Simulation summary

r2SCAN predicts that a thin (100)-oriented layer of CaCuP2 (thickness t ≈ 10 Å (ordered-cell indices), Y substitution at the outermost Ca sites) has a total magnetic moment per atom of 0.0 Bohr magnetons per atom.
r2SCAN gives Sr4IrRuO8 (Cmmm) a total magnetic moment per atom of 0.2 Bohr magnetons per atom.
PBEsol+SOC gives a thin (100)-oriented layer of Ni2Si (roughly 8 Å in thickness, outermost Ni sites occupied by Co) a total magnetic moment per atom of 0.1 Bohr magnetons per atom.
HSE06 gives MoFe2Pt3 (P4/mmm) a total magnetic moment per atom of 1.2 Bohr magnetons per atom.
PBEsol predicts that Mn4NiAuN2 (P-6m2) has a total magnetic moment per atom of 1.3 Bohr magnetons per atom.
PBEsol+SOC gives a thin (110)-oriented layer of DyAl (roughly 10 Å in thickness, outermost Dy sites occupied by Lu) a total magnetic moment per atom of 1.1 Bohr magnetons per atom.
r²SCAN+D3(BJ) gives a 2D sheet of PdCuBr6 (C2/m) (2L) a total magnetic moment per atom of 0.1 Bohr magnetons per atom.
HSE06 predicts that the (010) surface plane of CoAu5In4 (Cm) (d_slab = 6.6 Å) has a total magnetic moment per atom of 0.2 Bohr magnetons per atom.
PBEsol+SOC predicts that CoFe (Pm-3m) has a total magnetic moment per atom of 2.2 Bohr magnetons per atom. Experimentally, it has a saturation moment per atom of 2.35 μB (CuZn type, 0 K, ordered state).
r2SCAN predicts that WCo5PtAl (Amm2) has a total magnetic moment per atom of 0.8 Bohr magnetons per atom.
PBEsol predicts that CrAl8 (I4/mmm) has a total magnetic moment per atom of 0.3 Bohr magnetons per atom.
HSE06 predicts that the (100) surface plane of Hf2TiCrN4 (I-4m2) (d_slab = 8.8 Å) has a total magnetic moment per atom of 0.4 Bohr magnetons per atom.
r2SCAN gives the (101) surface plane of SrCo2Sb2 (I4/mmm) (d_slab = 12.0 Å) a total magnetic moment per atom of 0.6 Bohr magnetons per atom.
LDA predicts that Y3MnAl3SiGe (P-6) has a total magnetic moment per atom of 0.2 Bohr magnetons per atom.
r2SCAN predicts that Hf2Fe3Sn (P6_3/mmc) has a total magnetic moment per atom of 0.8 Bohr magnetons per atom.
BEEF-vdW predicts that the (110) surface plane of CoNiZnGe (F-43m) (d_slab = 4.0 Å) has a total magnetic moment per atom of 0.2 Bohr magnetons per atom.